Relaxed structures from a DFT study of these cases:
- solid Mg(C14H29OSi2)2 (C14H29OSi2 has SMILES C[Si](C)(C)[CH-]C=C(CC1CCCO1)[Si](C)(C)C); molecular crystal
- gaseous Mg(C14H29OSi2)2 (C14H29OSi2 has SMILES C[Si](C)(C)[CH-]C=C(CC1CCCO1)[Si](C)(C)C)

They can include metastable forms, forms that only their symmetry keeps from distorting, and reference structures, such as a clean host or a free molecule. Many lattices were held, and may come from another functional.

The crystal (Mg(C14H29OSi2)2), relaxed in rev-vdW-DF2 with the lattice free:
{"group": "Pccn", "cell": {"a": 11.92, "b": 15.096, "c": 19.366}, "sites": [["C", "8e", 0.0686, 0.6371, 0.0958], ["C", "8e", 0.0878, 0.2039, 0.9144], ["C", "8e", 0.0982, 0.1743, 0.286], ["C", "8e", 0.1023, 0.7043, 0.6942], ["C", "8e", 0.1241, 0.66, 0.4046], ["C", "8e", 0.1274, 0.119, 0.8885], ["C", "8e", 0.1353, 0.1762, 0.5805], ["C", "8e", 0.14, 0.0395, 0.0013], ["C", "8e", 0.1432, 0.5781, 0.8895], ["C", "8e", 0.1524, 0.0423, 0.9235], ["C", "8e", 0.1657, 0.1192, 0.6439], ["C", "8e", 0.1796, 0.5425, 0.2803], ["C", "8e", 0.2346, 0.0626, 0.1193], ["C", "8e", 0.2457, 0.0632, 0.0411], ["H", "8e", 0.0087, 0.5992, 0.0638], ["H", "8e", 0.0337, 0.6543, 0.3929], ["H", "8e", 0.0483, 0.1394, 0.2465], ["H", "8e", 0.0503, 0.2003, 0.9667], ["H", "8e", 0.0515, 0.1599, 0.5601], ["H", "8e", 0.0615, 0.647, 0.7193], ["H", "8e", 0.0714, 0.0832, 0.0192], ["H", "8e", 0.0916, 0.5264, 0.2679], ["H", "8e", 0.094, 0.0775, 0.6587], ["H", "8e", 0.0942, 0.5188, 0.8752], ["H", "8e", 0.1112, 0.5902, 0.1306], ["H", "8e", 0.1135, 0.6338, 0.8574], ["H", "8e", 0.1171, 0.5278, 0.5192], ["H", "8e", 0.1244, 0.5939, 0.9439], ["H", "8e", 0.1325, 0.6658, 0.061], ["H", "8e", 0.1326, 0.6728, 0.4605], ["H", "8e", 0.14, 0.248, 0.5897], ["H", "8e", 0.1407, 0.1169, 0.8322], ["H", "8e", 0.1459, 0.7425, 0.7347], ["H", "8e", 0.1488, 0.2253, 0.2595], ["H", "8e", 0.1537, 0.0931, 0.1339], ["H", "8e", 0.1562, 0.7188, 0.3772], ["H", "8e", 0.157, 0.1266, 0.3094], ["H", "8e", 0.1663, 0.6779, 0.6585], ["H", "8e", 0.1835, 0.0204, 0.5246], ["H", "8e", 0.1879, 0.1601, 0.6889], ["H", "8e", 0.2026, 0.6037, 0.2526], ["H", "8e", 0.2329, 0.011, 0.7599], ["H", "8e", 0.2356, 0.5051, 0.6402], ["Mg", "4c", 0.25, 0.25, 0.452], ["O", "8e", 0.2188, 0.1553, 0.5276], ["Si", "8e", 0.0055, 0.2271, 0.3539], ["Si", "8e", 0.2018, 0.5571, 0.3759]]}

A free molecule (28 C, 58 H, 1 Mg, 2 O and 4 Si atoms), relaxed in rev-vdW-DF2:
93
pbc="F F F"
H -0.051 2.963 0.066
H -2.774 -0.592 -0.859
H 3.308 1.516 0.954
H 3.333 2.317 2.527
H -0.724 -3.684 -0.229
H -0.98 -4.292 -1.867
H 1.535 -2.584 1.664
H 1.015 -1.794 3.191
H 3.143 -1.342 -0.351
H 2.817 -1.421 -2.116
H 3.864 -2.421 2.291
H 3.214 -2.333 3.939
H 3.47 -3.734 -0.232
H 3.827 -3.576 -1.963
H 3.95 -0.052 4.022
H 4.469 -0.165 2.326
H 1.431 -4.786 -0.67
H 1.796 -4.77 -2.409
H 1.723 0.613 3.421
H 0.71 -2.654 -2.739
H -0.265 5.334 0.948
H -0.847 5.666 2.596
H -1.446 4.243 1.717
H 3.162 4.555 3.448
H 1.986 5.862 3.682
H 2.65 5.54 2.059
H -0.562 2.53 4.211
H 0.048 4.003 5.005
H 1.116 2.599 4.801
H -4.755 -1.121 -2.356
H -4.619 -1.079 -4.13
H -3.63 0.016 -3.142
H -2.817 -4.844 -3.351
H -4.117 -4.073 -4.28
H -4.245 -4.202 -2.506
H -1.124 -1.114 -4.684
H -2.186 -2.208 -5.606
H -0.8 -2.864 -4.712
H -1.655 0.969 -2.403
H -1.573 2.251 -3.64
H -1.635 2.68 -1.915
H 0.999 4.367 -2.44
H 0.981 3.825 -4.137
H 2.43 3.571 -3.129
H 2.395 0.517 -3.734
H 0.994 0.798 -4.79
H 0.893 -0.422 -3.501
H -1.87 1.989 1.414
H -3.456 1.969 2.229
H -3.325 1.482 0.523
H -4.757 -1.213 1.385
H -4.783 -0.634 3.07
H -4.051 -2.211 2.674
H -1.37 -1.376 4.022
H -2.138 0.162 4.469
H -0.596 0.173 3.584
H 2.252 1.091 -0.782
H -0.999 -2.142 1.133
C 0.851 2.357 0.251
C -2.036 -1.362 -0.584
C 1.448 2.541 1.476
C -1.751 -2.287 -1.561
O 1.701 -0.523 1.687
O 1.231 -1.937 -0.864
C 2.682 1.741 1.842
C -0.732 -3.377 -1.294
C 1.774 -1.794 2.389
C 2.657 -1.924 -1.146
C 3.2 -1.847 2.953
C 3.058 -3.404 -1.197
C 3.633 -0.36 3.016
C 1.731 -4.14 -1.511
C 2.401 0.432 2.564
C 0.693 -3.029 -1.696
C -0.554 4.862 1.9
C 2.299 5.064 2.988
C 0.317 3.185 4.316
C -4.046 -1.002 -3.191
C -3.546 -4.018 -3.339
C -1.601 -2.107 -4.676
C -1.223 1.955 -2.637
C 1.327 3.565 -3.123
C 1.293 0.573 -3.753
C -2.82 1.437 1.503
C -4.178 -1.173 2.323
C -1.564 -0.346 3.677
C 1.207 1.458 -0.835
C -1.488 -1.221 0.756
Mg 0.356 -0.298 0.1
Si 0.87 3.874 2.641
Si -2.709 -2.33 -3.157
Si 0.662 1.889 -2.552
Si -2.501 -0.346 2.036

A free molecule (28 C, 58 H, 1 Mg, 2 O and 4 Si atoms), relaxed in rev-vdW-DF2:
93
pbc="F F F"
H -0.094 2.957 0.275
H -2.708 -0.548 -1.093
H 3.284 1.429 0.96
H 3.394 2.186 2.552
H -0.723 -3.63 -0.213
H -0.917 -4.316 -1.828
H 1.381 -2.627 1.65
H 0.903 -1.84 3.192
H 3.137 -1.258 -0.331
H 2.843 -1.381 -2.099
H 3.705 -2.632 2.301
H 3.072 -2.439 3.946
H 3.573 -3.626 -0.176
H 3.858 -3.519 -1.922
H 4.025 -0.238 3.932
H 4.411 -0.399 2.204
H 1.506 -4.688 -0.476
H 1.87 -4.83 -2.21
H 1.772 0.506 3.468
H 0.804 -2.721 -2.716
H 3.152 4.916 2.939
H 1.857 5.963 3.564
H 2.042 5.717 1.806
H 0.348 2.216 4.787
H 0.812 3.839 5.35
H 2.066 2.689 4.851
H -0.933 4.799 1.555
H -1.106 5.078 3.3
H -1.55 3.5 2.605
H -4.115 -0.459 -3.029
H -3.836 -0.829 -4.743
H -2.614 0.08 -3.821
H -3.389 -4.712 -3.009
H -4.301 -3.862 -4.277
H -4.614 -3.506 -2.557
H -0.523 -2.065 -4.838
H -1.827 -2.966 -5.646
H -0.783 -3.792 -4.477
H -1.934 1.69 -1.928
H -1.698 2.734 -3.349
H -1.452 3.389 -1.718
H 1.4 4.33 -2.555
H 1.076 3.715 -4.196
H 2.533 3.192 -3.315
H 1.73 0.193 -3.696
H 0.325 0.757 -4.626
H 0.087 -0.341 -3.241
H -3.813 2.004 1.74
H -3.883 1.198 0.16
H -2.396 2.033 0.663
H -4.764 -1.438 1.573
H -4.741 -0.564 3.126
H -3.826 -2.081 2.937
H -1.198 -0.65 3.851
H -2.163 0.823 4.09
H -0.708 0.874 3.06
H 2.188 1.164 -0.779
H -1.136 -2.069 1.086
C 0.821 2.354 0.385
C -2.016 -1.327 -0.734
C 1.462 2.466 1.597
C -1.672 -2.285 -1.659
O 1.634 -0.577 1.706
O 1.248 -1.9 -0.865
C 2.702 1.642 1.879
C -0.686 -3.375 -1.291
C 1.658 -1.86 2.386
C 2.677 -1.866 -1.121
C 3.085 -1.99 2.943
C 3.114 -3.34 -1.133
C 3.617 -0.535 2.955
C 1.798 -4.12 -1.374
C 2.408 0.324 2.58
C 0.752 -3.041 -1.657
C 2.103 5.22 2.787
C 1.049 3.048 4.619
C -0.824 4.326 2.544
C -3.342 -0.744 -3.761
C -3.825 -3.739 -3.29
C -1.293 -2.838 -4.69
C -1.309 2.494 -2.346
C 1.465 3.44 -3.202
C 0.678 0.515 -3.61
C -3.228 1.406 1.022
C -4.126 -1.152 2.425
C -1.575 0.257 3.348
C 1.139 1.524 -0.766
C -1.572 -1.152 0.639
Mg 0.33 -0.284 0.096
Si 0.936 3.732 2.855
Si -2.513 -2.376 -3.316
Si 0.509 1.994 -2.443
Si -2.612 -0.186 1.829
